[DFT (r2SCAN)] lithium copper zinc fluoride Li₂CuZnF₈ in Cmmm, No. 65: formation energy per atom = -2.3 eV atom⁻¹
[DFT (r2SCAN)] ScMgIrPt in P4mm: unscreened free-carrier plasma energy ħω_p = 3.45 eV, minimum unscreened ħω_p over polarizations = 3.16 eV, lowest plasmon excitation energy = 12.36 eV, −Re(ε)/Im(ε) at a wavelength of 633 nm = 0.73, fraction of incident sunlight absorbed by an opaque specimen = 33 %, T_lum (film thickness 10 nm) = 31 %
[DFT (r2SCAN)] La-Ni-Zn compound LaNi₆Zn₆ in Immm, No. 71: unscreened free-carrier plasma energy ħω_p = 3.59 eV, minimum unscreened ħω_p over polarizations = 2.58 eV, lowest plasmon excitation energy = 13.33 eV, −Re(ε)/Im(ε) at a wavelength of 633 nm = 0.58, fraction of incident sunlight absorbed by an opaque specimen = 34 %, T_lum (film thickness 10 nm) = 26 %
[DFT (r2SCAN)] CuFeCr4Se8 in F-43m: G-modulus = 35.5 GPa, Young's modulus (Y) = 92.5 GPa, ν = 0.30, calculated density = 5.59 g cm⁻³, incompressibility K = 78.1 GPa, universal anisotropy index A^U = 0.09
[r2SCAN+U] sodium neptunium iodide NaNpI₆ in R3̄, No. 148: absolute value of eQV_zz/h at the iodine nucleus = 443 MHz, highest-frequency I NQR line = 131 MHz
[DFT (r2SCAN)] Ba-Sc-Pt-Zn compound BaScPt₂Zn in I4̄m2, No. 119: volume = 22 Å³/atom
[DFT (r2SCAN)] francium mercury hydride Fr₂HgH₄ in Pnma, No. 62: minimum mercury–hydrogen bond distance d_min = 1.79 angstrom, minimum francium–hydrogen bond distance d_min = 3.18 angstrom
[DFT (r2SCAN)] Rb3LaAs2O6 in P-3m1: incompressibility = 40 GPa
[DFT (r2SCAN)] ThC₂O₆ in C2/c, No. 15: 6d orbital population per Th atom (occupied states) = 1.4, occupied Th 6d band centre relative to the VBM = -4.34 eV, 5f orbital population per Th atom (occupied states) = 0.5, occupied Th 5f band centre relative to the VBM = -2.60 eV, 2p orbital population per C atom (occupied states) = 1.4, occupied C 2p band centre relative to the VBM = -5.77 eV
[DFT (r2SCAN)] Zr6TiGa2 in P-62m: L* value = 80, CIELAB a* (+ red, − green) = -1, yellowness (b*) = 6, CIELAB chroma C* = 6
[DFT (r2SCAN)] Pd-Pt-Ag compound Pd₃PtAg in C2/m, No. 12: magnetisation μ_0M = 0.18 T, spin polarization at E_F = -55 %
[DFT (r2SCAN)] gallium aluminum germanide Ga₁₂Al₆Ge in R3̄, No. 148: reflectivity (450 nm) = 77 %, reflectivity (550 nm) = 81 %, reflectivity (633 nm) = 83 %, reflectivity (650 nm) = 83 %
[r2SCAN shifted to the HSE06 gap] TmSrIO₆ in P3̄1c, No. 163: refractive index perpendicular to the c axis at 589 nm = 1.82, n_c(589 nm) = 1.75
[DFT (r2SCAN)] iridium zinc boride Ir₂ZnB in P6₃/mmc, No. 194: average Bader volume of Ir = 15.9 Å3, average Bader volume of Zn = 11.4 Å3, average Bader volume of B = 5.7 Å3
[DFT (r2SCAN)] Hf-Ni-Zn compound HfNiZn₁₁ in C2/m, No. 12: minimum nickel–zinc bond distance d_min = 2.47 angstrom, shortest Zn–Zn distance = 2.49 angstrom, minimum hafnium–zinc bond distance d_min = 2.99 angstrom
[DFT (r2SCAN)] VSm₇O₄Se₈ in Pbam, No. 55: minimum vanadium–oxygen bond distance d_min = 1.94 angstrom, minimum samarium–oxygen bond distance d_min = 2.32 angstrom, minimum vanadium–selenium bond distance d_min = 2.66 angstrom, minimum samarium–selenium bond distance d_min = 2.86 angstrom